First-principles data

When Ga2 Ge1 Se1 (110) (I-42d) (Ga termination above GeSe, from the bulk band edges) is calculated with HSE, the ionization potential (IP) is 5.2 eV.
When F1 Ga1 O4 S1 (011) (P-1) (O termination above S, from the bulk band edges) is calculated with HSE, the ionization potential (IP) is 11.3 eV.
When the (10-11) surface of hexagonal La(OH)3 (P63/m) (ending in half a plane of H over O, half a plane of H and O, from the bulk band edges) is calculated with HSE, the ionization potential (IP) is 6.1 eV.
When S4 Se2 W3 (0001) (P3m1) (Se termination above W, Se and S, from the bulk band edges) is calculated with r2SCAN+rVV10, the ionization potential (IP) is 5.2 eV.
We ran r2SCAN+U on Ni1 O4 Sb2 (100) (P42/mbc) (SbO2 (out of Sb2O2) termination above Sb (out of Sb2O2) and O, from the bulk band edges) and found that its ionization potential (IP) is 6.8 eV.
We ran r²SCAN on the (010) surface of SrPO3F (P21/c) (ending in O over O, from the bulk band edges) and found that its ionization potential (IP) is 7.7 eV.
We ran r²SCAN on F5 K2 Sb1 (001) (Cmcm) (2 F termination above K2SbF, from the bulk band edges) and found that its ionization potential (IP) is 6.8 eV.
When Mn1 O11 P3 Sr2 (001) (P21/c) (half a plane of O termination above half a plane of O and P, from the bulk band edges) is calculated with HSE, the ionization potential (IP) is 8.9 eV.